Calculated properties

- NaTiS2 (space group P-3m1): r2SCAN-L DOS near EF (about ±0.2 eV) 0.676 states/eV per atom, mean carrier speed at the Fermi energy 2.814 10⁵ m/s
- manganese distannide (MnSn2) (space group I4/mcm), (110) biaxial strain, ε = +2.4%: r2SCAN meta-GGA a 6.783 Å, c 5.790 Å, density 7.294 g/cm^3, avg. NN distance rNN 2.907 Å, shortest Sn nearest-neighbour distance 2.886 Å, longest Sn–neighbour distance in the first coordination sphere 3.661 Å; vs measured: unstrained MnSn2 (C16, I4/mcm): a = 6.659, c = 5.447 Å
- HfZrC2 (space group P-3m1): MACE-MPA-0 (machine-learned potential) formation enthalpy -0.87 eV per atom
- MoPt3S8 (space group C2/m): r2SCAN+rVV10 (remark: not the ground state) magnetic moment per atom 0.17 μB per atom
- V4Pd5Pt3 (space group C2): LAK (remark: doubtful: it includes the strain energy of another functional's geometry) formation enthalpy -0.33 eV per atom
- Ir5Co (space group Amm2), spins parallel: DFT (PBEsol) a 4.319 Å, b-axis lattice constant 8.077 Å, c 4.663 Å, density 20.83 g/cm^3, avg. NN distance rNN 2.649 Å
- In4AlP4Sb (space group R3m), -0.5% uniaxial strain along [0001]: DFT (PBEsol) E_strain 0.213 meV atom⁻¹, uniaxial stress (+ tensile, − compressive) -0.513 GPa
- Ni2Co4Al3 (space group P-3m1): DFT (PBEsol) magnetic moment per atom 0.45 μB per atom
- PdCuSbSeS (space group Cmc21): DFT (PBEsol) formation enthalpy -0.35 eV per atom
- RhNi7 (space group Fm-3m), -2.4% biaxial strain in the (001) plane: WC DOS near EF (about ±0.2 eV) 1.679 states/eV per atom, electron spin polarization in an energy window around EF -57.30 %, maximum atom-resolved spin moment 0.781 Bohr magnetons
- MgLaIrGe2 (space group C2): r2SCAN+SOC (remark: doubtful: it includes the strain energy of another functional's geometry) formation enthalpy -0.71 eV per atom
- CuAu-ordered CuInS2 (space group P-4m2), +1% uniaxial strain along [110]: r2SCAN meta-GGA optical transition energy (median) 4.517 eV, E_strain 0.254 meV atom⁻¹, uniaxial stress (+ tensile, − compressive) 0.448 GPa
- WS2 (space group P-6m2): HSE06+D3 a 3.143 Å, c 6.788 Å, density 7.091 g/cm^3, avg. NN distance rNN 2.391 Å, shortest W nearest-neighbour distance 2.391 Å, longest W–neighbour distance in the first coordination sphere 2.391 Å; vs measured: WS2 (hexagonal, P63/mmc): density = 7.5 g/cm³ (298 K)
- EuCuBi (space group P63/mmc): HSE06 hybrid DFT DOS near EF (about ±0.2 eV) 0.042 states/eV per atom, electron spin polarization in an energy window around EF 86.91 %, maximum atom-resolved spin moment 6.717 Bohr magnetons
- orthorhombic silicon disulfide (space group Ibam), (010) biaxial strain, ε = -3%: PBEsol+D3 (remark: doubtful: it relaxed to a cell whose proportions differ from the given one's by over 8%) E_strain 8.850 meV atom⁻¹, mean biaxial stress (tension positive) -1.961 GPa
- PdAl2F5 (space group P4/mmm): vdW-DF-cx (remark: doubtful: it includes the strain energy of another functional's geometry) formation enthalpy -1.29 eV per atom
- C12H6S6 (space group C2/c), using the C12H6Se6 cell parameters: vdW-DF3-opt1 me* 2.90 mₑ
- Sn2SeTe (space group Cm): DFT-LDA (remark: doubtful: the gap is so narrow that the bands may be crossed or inverted) theoretical direct gap Eg,dir 0.468 eV
- CsTl2OCl (space group P4/mbm): GAM DOS near EF (about ±0.4 eV) 0.134 states/eV per atom
- CsH3Cd2S2O10 (space group C2/m), on the lattice of CsH3Cu2S2O10: r2SCAN meta-GGA Debye temperature from elastic constants 300.2 K
- Ti4RuAu (space group P4/mmm), uniaxial [001] strain of +2.4%: r2SCAN meta-GGA V/N 16.3 Å^3/atom
- V3Fe2 (space group C2/m): MACE-MPA-0 (machine-learned potential) Voigt–Reuss–Hill shear modulus 68.48 GPa, Hill-averaged Young's modulus 183.7 GPa, maximum zone-centre phonon frequency ω_max of the modelled cell 223.8 cm^-1, Poisson's ratio (Voigt–Reuss–Hill average) 0.342, polycrystalline P-wave velocity 6.263 km/s, polycrystalline shear wave velocity 3.073 km/s
- Gd3S2F4 (space group I4/mmm): DFT (PBEsol) V/N 16.1 Å^3/atom
- VPd6In (space group P4/mmm): TM DOS near EF (about ±0.2 eV) 0.611 states/eV per atom, electron spin polarization in an energy window around EF 42.29 %, maximum atom-resolved spin moment 0.950 Bohr magnetons